First-principles data

Calculations on ordered Hf0.2Ti0.8S2 in C2/m, #12 (biaxial ε∥ = -1.6%, (001) plane) with r²SCAN+rVV10 yield a volume of 19.6 Å³/atom.